| formula | symmetry | system | method | remark | result | measured |
|---|---|---|---|---|---|---|
| Ge<sub>4</sub>S<sub>2</sub>SeTe | Pm, No. 6 | +2% biaxial strain in the (001) plane, other dimensions held | rev-vdW-DF2 | - | average distance from each atom to its closest neighbor 2.514 angstrom; shortest center-to-vertex distance in the Ge coordination polyhedron 2.412 angstrom; distance from Ge to its farthest first-shell neighbor 2.624 angstrom | - |
| Ta2TiCo9 | P-3m1 | +1.2% uniaxial strain along [0001] | PBE | - | volume per atom 11.9 Å^3/atom | - |
| intermetallic CoAl<sub>2</sub> | P-3m1, No. 164 | - | PBEsol | - | lattice parameter along the a axis 2.759 angstrom; lattice parameter c 6.063 angstrom; ρ<sub>calc</sub> 4.691 g/cc; average distance from each atom to its closest neighbor 2.428 angstrom | - |
| intermetallic RhCo | R-3m, No. 166 | -2% biaxial strain in the (11-20) plane | MACE-MPA-0 (machine-learned potential) | - | energy relative to the unstrained structure 15.11 meV/atom; mean in-plane stress σ<sub>∥</sub> (positive = tensile) -9.627 GPa | - |
| InGaPAs | R3m, No. 160 | +2.4% biaxial strain in the (0001) plane | GFN1-xTB (tight binding) | - | energy relative to the unstrained structure 9.551 meV/atom; mean in-plane stress σ<sub>∥</sub> (positive = tensile) 2.523 GPa | - |
| rocksalt SiC | Fm-3m, No. 225 | - | PBEsol | - | density of states within about 0.2 eV of the Fermi energy 0.136 states/eV per atom; total-energy difference E − E_P3m1 655.3 meV/atom | - |
| In<sub>3</sub>GaTe<sub>2</sub>Se<sub>2</sub> | P3m1, No. 156 | +1.5% biaxial strain in the (0001) plane | PBE+D3(BJ) | - | lattice parameter along the a axis 4.171 angstrom; lattice parameter c 16.52 angstrom; ρ<sub>calc</sub> 5.518 g/cc; average distance from each atom to its closest neighbor 2.703 angstrom; shortest center-to-vertex distance in the Ga coordination polyhedron 2.623 angstrom; distance from Ga to its farthest first-shell neighbor 2.711 angstrom | - |
| Y2In3N5 | I4/mmm | - | PBEsol | without LO-TO splitting | ω<sub>max</sub>(Γ) 590 cm-1 | - |
| SrSbNO2 | I4/mcm | - | MACE-MPA-0 (machine-learned potential) | - | Voigt–Reuss–Hill shear modulus 84.55 GPa; polycrystalline Young's modulus (Hill) 210.0 GPa; elastic stiffness coefficient c<sub>11</sub> 214.9 GPa; elastic stiffness coefficient c<sub>12</sub> 72.58 GPa; elastic stiffness coefficient c<sub>13</sub> 84.67 GPa; elastic stiffness coefficient c<sub>33</sub> 335.8 GPa | - |
| HfO2 | P42/nmc | +4.5% shear strain between [001] and [100] | PBEsol | - | mean clamped-ion dielectric constant 5.117 | unstrained HfO2 (phase not stated): electronic permittivity 4 (from refractive index squared) |
| half-Heusler ScNiBi | F-43m, No. 216 | - | LDA | - | incompressibility 119 GPa | - |
| In4TeSSe2 | - | sheet | PBEsol | doubtful | E<sub>vac</sub> − E<sub>VBM</sub> 5.79 eV | - |
| GeTi<sub>2</sub>O<sub>6</sub> | C2, No. 5 | - | PBE | - | wavenumber of the lowest-lying optical phonon at the Brillouin zone centre (negative if imaginary) 83.19 cm-1 | - |
| tungsten molybdenum rhenium sulfide (W<sub>2</sub>MoReS<sub>8</sub>) | P-6m2, No. 187 | at 1.5 GPa | GFN1-xTB (tight binding) | doubtful: it relaxed to a cell whose proportions differ from the given one's by over 8% | volume per atom 16.8 Å^3/atom | - |
| strontium scandium hafnium oxide (SrSc<sub>2</sub>HfO<sub>6</sub>) | R32, No. 155 | at 12 GPa | PBEsol | - | lattice parameter along the a axis 5.526 angstrom; lattice parameter c 13.15 angstrom; ρ<sub>calc</sub> 6.476 g/cc; average distance from each atom to its closest neighbor 2.012 angstrom; mean bond length between the Sc site and its 6 nearest neighbours 2.037 angstrom | - |
| In2PSb | R3m | +3% shear strain between [1-100] and [11-20] | PET-MAD-S 1.6+D3(BJ) (machine-learned potential) | - | energy relative to the unstrained structure 2.196 meV/atom; tangential stress 0.784 GPa | - |
| layered LiMoO<sub>2</sub> | R-3m, No. 166 | - | r²SCAN | - | density of states within about 0.2 eV of the Fermi energy 0.240 states/eV per atom; mean carrier speed at the Fermi energy 6.967 10⁵ m/s | - |
| PbAg2PI | No. 156 | - | rev-vdW-DF2 | - | formation energy -0.15 eV/atom | - |
| Si<sub>6</sub>Ge<sub>5</sub>C | Cm, No. 8 | - | SevenNet-0 (machine-learned potential) | - | formation energy 0.11 eV/atom | - |
| indium gallium aluminum oxide (InGa<sub>2</sub>AlO<sub>6</sub>) | R3, No. 146 | - | PBEsol | - | CBM effective mass 0.25 m_0 | - |
| cesium thallium manganese hydride (Cs<sub>2</sub>TlMnH<sub>6</sub>) | Fm-3m, No. 225 | - | revPBE | doubtful: it includes the strain energy of another functional's geometry | formation energy 0.06 eV/atom | - |
| intermetallic Pt<sub>2</sub>ReGa | Fm-3m, No. 225 | on the lattice of Pt2MnGa | LDA | - | magnetic moment 0.00 μB per atom | - |
| KFeCl4 | P21/c | spins ferromagnetic | r²SCAN | - | lattice parameter along the a axis 7.302 angstrom; b 9.882 angstrom; lattice parameter c 12.12 angstrom; ρ<sub>calc</sub> 2.251 g/cc; average distance from each atom to its closest neighbor 2.369 angstrom; conventional unit cell angle β 127.0 deg | - |
| barium manganese cadmium oxide (Ba<sub>2</sub>MnCdO<sub>4</sub>) | P4/mmm, No. 123 | +2.4% biaxial strain in the (001) plane, other dimensions held | PBEsol | - | average distance from each atom to its closest neighbor 2.226 angstrom; shortest center-to-vertex distance in the O coordination polyhedron 1.911 angstrom; distance from O to its farthest first-shell neighbor 1.972 angstrom | - |